Calculated properties

With r2SCAN+rVV10, we obtain for Ag₂B₄O₇ (C2) a theoretical energy gap of 2.74 eV.
With DFT-PBE, we obtain for InPtEr (P6̄2m) a formation energy per atom of -0.99 eV/atom.
With r2SCAN+U+rVV10, we obtain for Fe₂K₃Cl₉ (C2) a ferromagnetic stabilization energy relative to the lowest competing magnetic order of -60 meV per magnetic atom.
Calculations on Fe₃NiLi₂F₁₂ (P321) with r2SCAN+U yield a theoretical energy gap of 0.88 eV.
Calculations on Na2SnTeO6 (P21/c) with DFT-r2SCAN yield a net spin moment of 0.00 Bohr magnetons per atom.
Calculations on CuPdMnGe (I4̄m2) with DFT-r2SCAN yield a ρ_calc of 8.74 g/cm³, a cohesion energy of 3.99 eV/atom and a D(E_F) of 0.317 per eV per atom.
With DFT-HSE06, we obtain for MgBa₄Sb₂Te₂ (P4̄m2) a net spin moment of 0.00 Bohr magnetons per atom.
Calculations on Co₂CuF₉ (C2) with r2SCAN+U yield a formation energy per atom of -1.96 eV/atom.
With DFT-HSE06, we obtain for Be2PdS3 (P-4m2) a theoretical minimum direct band gap of 1.43 eV.
Calculations on alpha-BiBr with r2SCAN+D4 yield a formation energy per atom of -0.54 eV/atom.
With DD-r2SCANH with spin-orbit coupling, we obtain for Cu₄PbCs₂S₄ (C2/m) a theoretical energy gap of 1.53 eV.
With r2SCAN+rVV10, we obtain for orthorhombic ZnSiN2 (Pna21) a net spin moment of 0.00 Bohr magnetons per atom.